Computed values

When strontium on the yttrium site (Sr_Y) in KYIn2Cl6 [R3, rhombohedral] (substituted fraction x = 1/4) is calculated with LDA, the total spin magnetic moment of the cell is 0.990 Bohr magnetons and the maximum spin magnetic moment on a single atom is 0.333 Bohr magnetons.
When the Y2PdCuAl4 (010) surface [Amm2, orthorhombic] (8.5 Å slab) is calculated with r2SCAN, the density of electronic states g(E) within roughly 0.2 eV on either side of the Fermi level is 0.541 states/eV per atom.
When nickel on the copper site (Ni_Cu) in BaCu2O2 [I41/amd, tetragonal] (substituted fraction x = 1/12) is calculated with vdW-DF, the total spin magnetic moment of the cell is 1 Bohr magnetons and the maximum spin magnetic moment on a single atom is 0.812 Bohr magnetons.
When nitrogen on the carbon site (N_C) in RbAgC2 [P4/mmm, tetragonal] (substituted fraction x = 1/16) is calculated with MACE-MPA-0 (machine-learned potential), the substitution energy is -1.75 eV.
When the AcHO2 (010) surface [P21/m, monoclinic] (12.2 Å slab) is calculated with HSE06, the EA is 0.94 eV.
When Mn2Fe3Pt2Ni3 [P4mm, tetragonal] is calculated with PBEsol (remark: not the ground state; without LO-TO splitting), the highest phonon wavenumber at q = 0 (without LO–TO splitting) is 291 cm^-1.
When a neutral zirconium antisite on the tin site (Zr_Sn) in Zr6RhSn [Pm-3, cubic] (32-atom supercell) is calculated with PBEsol, the density of electronic states g(E) within roughly 0.4 eV on either side of the Fermi level is 1.159 states/eV per atom.
When the (110) surface of La2NiSn4 [Amm2] (4.8 Å film) is calculated with PBEsol, the specific surface energy is 1.04 J/m^2.
When the CaMnF6 (100) surface [C2/m, monoclinic] (7.8 Å slab) is calculated with optPBE-vdW, the theoretical E_g is 2.26 eV.
We ran HSE06+D3(BJ) on a neutral selenium monovacancy (V_Se) (next to 3 Sn) in SnZnSe2 [P63mc, hexagonal] (32-atom supercell) and found that its theoretical largest eigenvalue gap in the neighborhood of the Fermi level is 1.255 eV and its theoretical occupied-unoccupied gap is 1.255 eV.
When NaHgF3 [R3c, rhombohedral] is calculated with MS0 (remark: doubtful), the orientationally averaged effective hole mass (harmonic average) is 2.155 m_0.
We ran SOGGA on Mg2HgZn2Se5 [I-4m2] (remark: doubtful: it includes the strain energy of another functional's geometry) and found that its ΔH_f is -0.72 eV per atom.
We ran r2SCAN+D3(BJ) on PtTa2S6 [C2/m] and found that its avg. interlayer spacing is 5.845 Å.
When silver on the platinum site (Ag_Pt) (next to 4 Mg and 8 Pt) in MgPt6Bi [P4/mmm, tetragonal] (substituted fraction x = 1/24) is calculated with r2SCAN+rVV10, the substitution energy is 0.58 eV.
When the Ca4PtAu (101) surface [P4/mmm, tetragonal] (8.1 Å slab) is calculated with r2SCAN, the specific surface energy is 0.50 J/m^2.
We ran LDA on K substituting for Rb (8-fold site) in Rb3MgH5 [I4/mcm] (1 in 12) (remark: doubtful: it includes the strain energy of another functional's geometry) and found that its substitution energy is -0.02 eV.
We ran MS-PBEl on titanium on the gold site (Ti_Au) in A15 V3Au (substituted fraction x = 1/8) (remark: doubtful: it includes the strain energy of another functional's geometry) and found that its substitution energy is 0.24 eV.
We ran r2SCAN on the SrAgTeF (100) surface [P4/nmm, tetragonal] (10.7 Å slab) and found that its EA is 2.31 eV.
When a neutral niobium antisite on the silicon site (Nb_Si) (site 1 of 3) in Ta2NbSi3C6 [P3m1, trigonal] (36-atom host supercell, chemical potentials taken from the elemental phases) is calculated with OFR2 (remark: doubtful: it includes the strain energy of another functional's geometry), the formation energy is 0.81 eV.
When the MgScNi (001) surface [Cmcm, orthorhombic] (3.8 Å slab) is calculated with r2SCAN+rVV10, the theoretical E_g is 0.00 eV.
We ran LDA on cerium on the niobium site (Ce_Nb) (4-fold site) in gamma-Nb4N3 [I4/mmm, tetragonal] (25% Ce doping) and found that its density of electronic states g(E) within roughly 0.4 eV on either side of the Fermi level is 0.871 states/eV per atom.
When titanium on the gallium site (Ti_Ga) in gallium monosulfide [R-3m, rhombohedral] (7.14% Ti doping) is calculated with optB86b-vdW, the total spin magnetic moment of the cell is 0.999 Bohr magnetons and the maximum spin magnetic moment on a single atom is 0.797 Bohr magnetons.
When the PtPd3Bi8 (0001) surface [R-3, rhombohedral] (11.7 Å slab) is calculated with r2SCAN, the work function Φ is 3.91 eV.
We ran PET-OMAD-S (machine-learned potential) on antimony on the iridium site (Sb_Ir) in L12 NbIr3 (substituted fraction x = 1/24) and found that its substitution energy is 1.67 eV.
When Zr2CuAs4 [P-4m2, tetragonal] is calculated with AM05, the density of electronic states g(E) within roughly 0.4 eV on either side of the Fermi level is 0.276 states/eV per atom.
When cadmium on the gallium site (Cd_Ga) (site 1 of 3) in Ga3AlP2Sb2 [R3m, rhombohedral] (substituted fraction x = 1/12) is calculated with r2SCAN, the cell length a is 4.102 Å, the cell parameter along the c axis is 40.79 Å, the average distance from the dopant site to its 4 nearest neighbors is 2.610 Å and the lattice volume change on a per-atom basis is 0.810 %.
We ran HSE06 on the (100) surface of LaVO3 [Pnma] (8.2 Å film) (remark: not the ground state) and found that its valence band maximum below the vacuum level is 4.35 eV.
When ZrNiAl-type LaPdSn is calculated with TM (remark: doubtful: it includes the strain energy of another functional's geometry), the ΔH_f is -0.99 eV per atom.
When BaPd4BiP2 [P4/mmm, tetragonal] is calculated with PBEsol, the density of electronic states g(E) within roughly 0.4 eV on either side of the Fermi level is 0.644 states/eV per atom.
When the Y2CrMnO6 (010) surface [P21/c, monoclinic] (8.5 Å slab) is calculated with r2SCAN+rVV10 (remark: not the ground state), the net magnetic moment μ is 0.70 Bohr magnetons per atom.
We ran r2SCAN on a neutral O vacancy in Ba2WInO6 [Fm-3m] (30-atom cell) and found that its density of electronic states g(E) within roughly 0.4 eV on either side of the Fermi level is 0.468 states/eV per atom.
We ran HISS on the HgZn4SeTe4 (11-20) surface [R3m, rhombohedral] (8.6 Å slab) and found that its theoretical E_g is 2.50 eV.